[GGA-PBEsol] Zr2GaN (No. 194), Ga(i)^×, supercell of 32 atoms: electronic DOS in a window of about ±0.4 eV centered on the Fermi energy = 0.373 states/eV per atom
[GGA-PBEsol] Ir3Co5 (No. 139): electronic DOS in a window of about ±0.4 eV centered on the Fermi energy = 1.387 states/eV per atom, spin polarisation in the vicinity of the Fermi level = -10.30 %, maximum local spin moment = 1.655 Bohr magnetons
[HSE] Ti5Ta5Si6 (No. 38): electronic DOS in a window of about ±0.4 eV centered on the Fermi energy = 0.511 states/eV per atom
[GGA-PBEsol] V8AlGe2 (No. 12): electronic DOS in a window of about ±0.4 eV centered on the Fermi energy = 0.850 states/eV per atom
[r2SCAN+SOC] Zr3GeN2 (No. 194): electronic DOS in a window of about ±0.4 eV centered on the Fermi energy = 0.330 states/eV per atom
[GGA-PBEsol] Co3NiAl4 (No. 123), Mn(Co) (site 2 of 2), 1 out of 12: electronic DOS in a window of about ±0.4 eV centered on the Fermi energy = 0.555 states/eV per atom, spin polarisation in the vicinity of the Fermi level = 1.80 %, maximum local spin moment = 0.083 Bohr magnetons
[HSE] Ba4Rh2AuZn (No. 187), Zn(Au)^×, supercell of 32 atoms: electronic DOS in a window of about ±0.4 eV centered on the Fermi energy = 0.591 states/eV per atom
[GGA-PBEsol] Zr3O (No. 167), Nb(Zr), 1 out of 24: electronic DOS in a window of about ±0.4 eV centered on the Fermi energy = 0.635 states/eV per atom
[MS-PBEl] Ag2CuSiS4 (I-4): electronic DOS in a window of about ±0.4 eV centered on the Fermi energy = 0.548 states/eV per atom
[GGA-PBEsol] pyrochlore gadolinium iridate, V(Ir)^×, supercell of 44 atoms: electronic DOS in a window of about ±0.4 eV centered on the Fermi energy = 0.500 states/eV per atom, spin polarisation in the vicinity of the Fermi level = 1.30 %, net spin magnetic moment per cell = 55.63 Bohr magnetons, maximum local spin moment = 6.826 Bohr magnetons
[r2SCAN+D3(BJ)-ATM+SOC] Zr3Ta2C5 (C2/m), W substituting for Ta, 1 in 6: electronic DOS in a window of about ±0.4 eV centered on the Fermi energy = 0.265 states/eV per atom
[GGA-PBEsol] NiBi2(110) surface (No. 205), film 4.6 angstroms in thickness (remark: doubtful: the average over energy may be far from the value at the Fermi level itself, and can even change the other way): electronic DOS in a window of about ±0.4 eV centered on the Fermi energy = 0.565 states/eV per atom
[r2SCAN+rVV10] L10 NiFe (P4/mmm), In substituting for Fe, 1 in 16: electronic DOS in a window of about ±0.4 eV centered on the Fermi energy = 0.617 states/eV per atom, spin polarisation in the vicinity of the Fermi level = -53.18 %, net spin magnetic moment per cell = 53.05 Bohr magnetons, maximum local spin moment = 3.023 Bohr magnetons
[r2SCAN+SOC] Sr3Pd4Sb4 (No. 71), V(Pd)^× (3-fold site), supercell of 33 atoms: electronic DOS in a window of about ±0.4 eV centered on the Fermi energy = 0.457 states/eV per atom
[r²SCAN] Ag3GaBi3S8 (No. 166), Ag(i)^×, supercell of 30 atoms: electronic DOS in a window of about ±0.4 eV centered on the Fermi energy = 0.214 states/eV per atom
[r²SCAN] La2Ag3CuSn4 (No. 115), Sn(Ag)^× (4-fold site), supercell of 30 atoms: electronic DOS in a window of about ±0.4 eV centered on the Fermi energy = 0.319 states/eV per atom
[HSE] Ba2Pt3CuGe4 (No. 21), Al(Pt) (4-fold site), 1 out of 9: electronic DOS in a window of about ±0.4 eV centered on the Fermi energy = 0.378 states/eV per atom
[r2SCAN+SOC] SrMg6La5 (C2/m), neutral La vacancy (site 2 of 3), 24-atom cell: electronic DOS in a window of about ±0.4 eV centered on the Fermi energy = 1.088 states/eV per atom
[r²SCAN] Sc6BiO12 (No. 148): electronic DOS in a window of about ±0.4 eV centered on the Fermi energy = 0.568 states/eV per atom
[r2SCAN+rVV10] Cr2Co3Ir3 (No. 69) (remark: doubtful): electronic DOS in a window of about ±0.4 eV centered on the Fermi energy = 0.798 states/eV per atom, spin polarisation in the vicinity of the Fermi level = -52.61 %, maximum local spin moment = 2.805 Bohr magnetons
[HSE12s+SOC] Cs3Bi2 (C2/c), Sn substituting for Bi, 12.5% Sn: electronic DOS in a window of about ±0.4 eV centered on the Fermi energy = 0.544 states/eV per atom
[MS-B86bl] Ti2TaNbC2 (P3m1), Hf substituting for Ta (site 1 of 2), 12.5% Hf: electronic DOS in a window of about ±0.4 eV centered on the Fermi energy = 0.719 states/eV per atom
[GGA-PBEsol] Sc4Se3S (No. 65): electronic DOS in a window of about ±0.4 eV centered on the Fermi energy = 0.499 states/eV per atom
[HSE] BaAg2Al2 (No. 139), V(Ba)^×, supercell of 25 atoms: electronic DOS in a window of about ±0.4 eV centered on the Fermi energy = 0.415 states/eV per atom